- ZrHfO<sub>4</sub> (space group Pc), Vac<sub>O</sub>–Vac<sub>O</sub> complex, polar orthorhombic, plane-by-plane Hf/Zr (001) stacking, charge q = -2, at the O position with 2 bonds to Hf (d = 2.04–2.13 Å) and 1 to Zr (d = 2.17 Å) and that with 2 bonds to Hf (d = 2.13–2.25 Å) and 2 to Zr (d = 2.13–2.26 Å): r²SCAN (remark: the vacancy's electrons may be shared out unevenly) Hf Bader charge (one atom, 1.6 Å from the defect center) 1.87 e, Zr Bader charge (one atom, 2.1 Å from the defect center) 2.09 e, O Bader charge (one atom, 2.3 Å from the defect center) -1.35 e, Zr Bader charge (one atom, 2.5 Å from the defect center) 1.77 e, O Bader charge (one atom, 2.5 Å from the defect center) -1.37 e, average net Bader charge of 2 oxygen atoms at a distance of 2.8 Å from the defect centre -1.35 e
- monoclinic HfO2(010) between TiN(001) electrodes, Hf atom (bonded to 5 O at 1.96 to 2.29 Å, 1 H at 2.07 Å and 1 N at 2.29 Å; bonded to the added H; 2.5 Å into the monoclinic HfO2(010) from the electrode's outer plane) at interstitial H (1.7 Å into the monoclinic HfO2(010) from the electrode's outer plane) in a stack: r²SCAN (remark: one small model of the interface; the stack has a lower, rebuilt form; includes a wider rearrangement of the stack; atoms move off their sites) ground-state net Bader charge on the hafnium atom 2.59 e, core-hole-induced increase in on-site electron occupation for bands within about 1 eV of E<sub>F</sub> 0.52
- hydroxylated (-111) surface of monoclinic HfO<sub>2</sub> with 2.3 terminal and 2.3 bridging OH groups per nm², surface Hf atom (bonded to 6 O and H, and to C of the adsorbate; 1.8 Å below the adsorbate-free surface's top heavy atom) beside intact adsorbed AlMe2(OiPr), areal coverage of 0.76 per square nanometer: r2SCAN on r2SCAN+rVV10 geometries net Bader charge of the hafnium atom in the ground state 2.64 e, Bader charge on Hf in the core-hole state, including the charge of the hole 2.76 e
- Mo (space group Im-3m), Hf<sub>Mo</sub> center: r²SCAN q<sub>Bader</sub>(Hf) 1.18 e, local magnetic moment on Hf 0.0 Bohr magnetons, trace of the relaxation volume tensor 4.0 Å3, shortest Hf-Mo interatomic distance 2.78 Å
- Si(100)-(2×1), with one Cl on each dimer atom, Hf atom (in Br3Hf; bonded to 3 Br, and to Cl of the surface) of reacted HfBr4 (split into Br3ClHf (with Cl from the slab, with no bond to the surface) and Br (on Si)), coverage 0.85 per nm²: r2SCAN on r2SCAN+rVV10 geometries (remark: other products may be lower) net Bader charge of the hafnium atom in the ground state 2.19 e, Bader charge on Hf in the core-hole state, including the charge of the hole 2.10 e, increase in the adsorbate's Bader electron population with the core hole (an overestimate of the charge transfer) 0.30
- α-cristobalite SiO<sub>2</sub>(101) surface with 4.9 single silanol groups per nm², Hf atom (in C4H15HfN2O3Si; bonded to 3 O and N, and to 2 O of the surface) of the adsorbed product of the step Hf-O-H* + SiH(NMe2)3 → Hf-O-SiH(NMe2)2* + HNMe2 (earlier: HfCl4 binds at O-H and loses Cl as HCl, then H2O replaces the grafted group's Cl with OH, releasing HCl (three times)), areal coverage of 0.61 per square nanometer: r2SCAN on r2SCAN+rVV10 geometries (remark: the product may have lower forms) net Bader charge of the hafnium atom in the ground state 2.64 e, Bader charge on Hf in the core-hole state, including the charge of the hole 2.80 e, increase in the adsorbate's Bader electron population with the core hole (an overestimate of the charge transfer) 0.29
- bare wurtzite ZnO(10-10), Hf atom (in C4H12HfN2; bonded to 2 N, and to 3 O of the surface) of the adsorbed product of the step Hf(NMe2)3* → Hf(NMe2)2* + NMe2* (earlier: Hf(NMe2)4 dissociates at its bond to NMe2), coverage 0.75 per nm²: r2SCAN on r2SCAN+rVV10 geometries (remark: the product may have lower forms) net Bader charge of the hafnium atom in the ground state 2.53 e, Bader charge on Hf in the core-hole state, including the charge of the hole 2.60 e, increase in the adsorbate's Bader electron population with the core hole (an overestimate of the charge transfer) 0.60
- single Hf atom on freestanding pristine monolayer ZrS<sub>2</sub> in the 1T phase, at its final position after adsorption: r2SCAN+rVV10 net atomic charge of Hf from Bader analysis 1.56 e, Hirshfeld atomic spin moment, Hf 0.14 Bohr magnetons, N↑ − N↓ 2 Bohr magnetons, nearest-neighbour Hf–S distance 2.37 Å, nearest-neighbour Hf–Zr distance 3.22 Å
- zircon-type HfSiO<sub>4</sub>, Vac<sub>Si</sub>–H<sub>i</sub> complex, charge -3, atom: Hf with 8 O at 2.01 to 2.59 Å, 2.7 Å from the defect: r²SCAN net Bader charge on Hf in the ground state 2.69 e, Hf Bader charge variation ΔQ with respect to the perfect lattice -0.05 e
- amorphous HfO2 between W(110) electrodes with 6.2 more O per nm², Hf atom (bonded to 7 O at 2.05 to 2.35 Å; 3.1 Å into the amorphous HfO2 from the electrode's outer plane) in a stack: r²SCAN (remark: one small model of the interface; the stack has a lower, rebuilt form) ground-state net Bader charge on the hafnium atom 2.69 e, core-hole-induced increase in on-site electron occupation for bands within about 1 eV of E<sub>F</sub> 0.39
- O-covered Ir(111) (0.25 ML, fcc sites, 2×2), Hf atom (in HfI3; bonded to 3 I, and to 2 O and 2 Ir of the surface) of reacted HfI4 (split into HfI3 (on Ir and O) and I (on Ir)), areal coverage of 0.98 per square nanometer: r2SCAN on r2SCAN+rVV10 geometries (remark: other products may be lower) net Bader charge of the hafnium atom in the ground state 2.18 e, Bader charge on Hf in the core-hole state, including the charge of the hole 2.02 e, increase in the adsorbate's Bader electron population with the core hole (an overestimate of the charge transfer) 0.98